When a free-standing (001) film of 6 cation layers cut from monoclinic (P21/c) ZrO2 (2×1 cell, bare, doped with 1 Ba for Zr and 1 O vacancy per 54 Å² cell, dopants in the outermost cation layer) is calculated with r2SCAN+rVV10 (remark: not checked against measurements), the average effective coordination number of Ba is 4.3, the average bond length around barium is 2.608 Å, the average q_Bader(Ba) is 1.60 e, the minimum Ba–oxygen vacancy separation is 1.92 Å and the average bond vector change in regions remote from the dopants is 0.04 Å.